Simulation summary

- TaNb2V in P4/mmm: r2SCAN average atomic basin volume of tantalum from Bader analysis 18.8 Å3, average atomic basin volume of niobium from Bader analysis 18.0 Å3, average atomic basin volume of vanadium from Bader analysis 14.1 Å3
- hexagonal V2RhC in P63/mmc: r2SCAN Vzz(C) 0.05 ×10²¹ V/m², ηQ(C) 0.00
- monoclinic Y4Co4In in C2/m: r2SCAN 11 component of the elastic stiffness tensor in Voigt notation 91.6 GPa, 12 component of the elastic stiffness tensor in Voigt notation 65.8 GPa, 13 component of the elastic stiffness tensor in Voigt notation 54.3 GPa, 22 component of the elastic stiffness tensor in Voigt notation 128 GPa, 23 component of the elastic stiffness tensor in Voigt notation 61.2 GPa, 33 component of the elastic stiffness tensor in Voigt notation 105 GPa
- monoclinic PuTiO3Cl in C2/m: r2SCAN+U electron occupation of the 2p subshell per oxygen atom 4.8, O 2p-band center vs. VBM (occupied states) -4.29 eV, electron occupation of the 3p subshell per chlorine atom 5.3, Cl 3p-band center vs. VBM (occupied states) -4.28 eV
- CsRbSb2O4 in C2: HSE06 calculated min. direct gap 3.41 eV, calculated electronic band gap Eg with SOC included 3.37 eV, calculated direct band gap with SOC 3.40 eV
- monoclinic Zr2BiTe in P21/c: r2SCAN+rVV10 electron occupation of the 5s subshell per tellurium atom 1.6, band center ε_5s − EF of occupied Te states -12.44 eV, electron occupation of the 5p subshell per tellurium atom 4.3, band center ε_5p − EF of occupied Te states -4.23 eV
- tetragonal Mg2Pd2In in P4/mbm: r2SCAN Pd quadrupolar coupling constant CQ (absolute value) 19.7 MHz, maximum palladium nuclear quadrupole resonance (NQR) frequency 5.69 MHz, Vzz(In) 17.9 ×10²¹ V/m², ηQ(In) 0.00, In quadrupolar coupling constant CQ (absolute value) 333 MHz, maximum indium nuclear quadrupole resonance (NQR) frequency 55.5 MHz
- orthorhombic HoMoB4 in Pbam: r2SCAN (remark: 4f levels left out) energy above the convex hull 0.0 meV/atom, volumetric mass density 8.04 g/cm³
- orthorhombic Rb2KU2O7 in Cmcm: r2SCAN+U electron effective mass mn* (density of states) 32 m_0, effective density of states for electrons at T = 300 K 4.5e+21 cm^-3, ΔE to next CB (same spin) 0.00 eV, absolute energy difference between the majority- and minority-spin conduction band edges 0.04 eV, hole DOS effective mass 29 m_0, effective density of states in the valence band at 300 K 4e+21 cm^-3
- Sr2Pt3CuGe4 in P-4m2: r2SCAN average atomic basin volume of strontium from Bader analysis 17.7 Å3, average atomic basin volume of platinum from Bader analysis 24.7 Å3, average atomic basin volume of copper from Bader analysis 15.7 Å3, average atomic basin volume of germanium from Bader analysis 17.4 Å3
- Cs2GeOSeS in C2/m: r2SCAN+rVV10 Ge–O nearest-neighbor distance 1.85 Å, Ge–S nearest-neighbor distance 2.16 Å, Ge–Se nearest-neighbor distance 2.29 Å, Cs–S nearest-neighbor distance 3.42 Å
- monoclinic NaLiHfTe3 in P21/m: r2SCAN+rVV10 formation energy from the elements -1.05 eV/atom
- MgZrN2 in Pnma: r2SCAN VB1–VB2 splitting 0.54 eV
- monoclinic C10H2F4 in P21/c: r2SCAN+rVV10 electron occupation of the 2p subshell per carbon atom 2.6, C 2p-band center vs. VBM (occupied states) -4.78 eV, electron occupation of the 1s subshell per hydrogen atom 0.6, H 1s-band center vs. VBM (occupied states) -7.64 eV, electron occupation of the 2p subshell per fluorine atom 5.2, F 2p-band center vs. VBM (occupied states) -6.19 eV
- Sc3MgGa2 in P4/mmm: r2SCAN Vzz(Mg) 1.18 ×10²¹ V/m², ηQ(Mg) 0.00, Mg quadrupolar coupling constant CQ (absolute value) 5.69 MHz, maximum magnesium nuclear quadrupole resonance (NQR) frequency 1.71 MHz, Vzz(Ga) -1.46 ×10²¹ V/m², ηQ(Ga) 0.00
- triclinic Cu2PuCl8 in P-1: r2SCAN+rVV10 energy above the convex hull 62 meV/atom, cohesion energy 3.40 eV/atom, volumetric mass density 4.01 g/cm³, formation energy E_f calculated with spin–orbit coupling (SOC) -1.364 eV/atom
- monoclinic NaInGeS3 in P21/m: r2SCAN+rVV10 energy above the convex hull 36 meV/atom, cohesion energy 3.66 eV/atom, volumetric mass density 3.83 g/cm³
- tetragonal MgIrSn in P4/nmm: r2SCAN CIELAB lightness L* 74, a* (CIELAB colour) 2, colour coordinate b* 5, CIELAB chroma C* 6
- Rb2CuVBr6 in P-3m1: HSE06 calculated min. direct gap 1.51 eV
- tetragonal BaLaCrO4 in I4mm: r2SCAN+U electron occupation of the 3d subshell per chromium atom 4.1, Cr 3d-band center vs. VBM (occupied states) -2.18 eV, electron occupation of the 2p subshell per oxygen atom 5.0, O 2p-band center vs. VBM (occupied states) -2.58 eV
- tetragonal BaSrNiO4 in I4mm: r2SCAN+U imaginary dielectric function ε2 (interband only) at 0.5 eV 11, imaginary dielectric function ε2 (interband only) at 0.75 eV 5.2, imaginary dielectric function ε2 (interband only) at 1 eV 4.2, imaginary dielectric function ε2 (interband only) at 1.25 eV 4.9, imaginary dielectric function ε2 (interband only) at 1.5 eV 5.3, imaginary dielectric function ε2 (interband only) at 2 eV 3.6
- fluorite-type radium fluoride: r2SCAN B0 56 GPa
- Sr6CoRu2O12 in C2/m: r2SCAN+U shifted to the HSE06 gap index of refraction at 589 nm for light polarized perpendicular to the ab-plane 2.28, refractive index nb at 589 nm 2.71, n (E ∥ a, λ = 589 nm) 3.82
- Sr5B4TeO14 in P4/mnc: r2SCAN ∂Eg/∂p 30.6 meV/GPa, calculated band-gap deformation potential dE_g/d ln V -2.65 eV, calculated direct band gap deformation potential ∂Eg,dir/∂ln V -3.05 eV, bulk modulus (K) 86.5 GPa